Computed values

According to HSE06, hydrogen in an interstitial position (H(i)) in theta-alumina (charge 0, spin 1/2, about Cs symmetry, nucleus: Al with 6 O at 1.85 to 2.01 Å, 4.01 Å from the atom with the most spin, mean of 2 alike) (remark: this charge is never the stable one; the isotropic part lacks core polarization) has a ²⁷Al Fermi contact coupling A_iso of 16.6 MHz and a ²⁷Al dipolar hyperfine coupling b (A_∥ = a_iso + 2b) of 1.30 MHz.
At the PBEsol on HSE06 geometries level, an arsenic-on-aluminum substitution (AsAl) in 2H-aluminum nitride (charge -1, spin 1/2, about Cs symmetry, nucleus: Al with 4 N at 1.88 to 1.90 Å, 5.07 Å from the atom with the most spin, mean of 2 alike) (remark: this charge is never the stable one; the isotropic part lacks core polarization) shows a ²⁷Al Fermi contact coupling A_iso of 12.3 MHz and a ²⁷Al dipolar hyperfine coupling b (A_∥ = a_iso + 2b) of 0.81 MHz.